Calculated properties

Ba2HfIrO6 (barium hafnium iridium oxide) [Fm-3m] was studied in r²SCAN, where its bulk modulus K equals 183 GPa.
Within r²SCAN, TmAgSe2 [P212121] is found to have a bulk modulus K of 60 GPa.